First-principles data

* disordered RuO2 layer on Ru(0001), with 3.8 OH per nm² (a model of ruthenium's native oxide), reaction O-H* + Ru(EtCp)2 → O-Ru(EtCp)* + EtCpH (Ru(EtCp)2 = bis(ethylcyclopentadienyl)ruthenium), 1.57 nm² cell: RPBE//r²SCAN+rVV10 (remark: not checked against measurements; its electronic state is in doubt; one patch of a glass that a learned potential made) reaction energy from the separated reactants to the adsorbed products 1.56 eV, E(separated products) − E(separated reactants) 2.02 eV, ΔE, separated reactants → separated products, annealed surface 1.56 eV, energy cost of desorbing the volatile by-product 0.46 eV
* clean (100) surface of TiN, reaction [C6H6O3P]* + Ru(tmm)(CO)3 → [C6H6O3P]Ru(tmm)(CO)2* + CO (Ru(tmm)(CO)3 = tricarbonyl(trimethylenemethane)ruthenium) at a full inhibitor layer of phenylphosphonic acid (bound by PhPO3H2 → PC6H6O3* + ½ H2; 4.5 per nm²), less one molecule per cell,, 1.78 nm² cell: rev-vdW-DF2//r²SCAN+rVV10 (remark: not checked against measurements) reaction energy from the separated reactants to the adsorbed products 2.36 eV, E(separated products) − E(separated reactants) 2.37 eV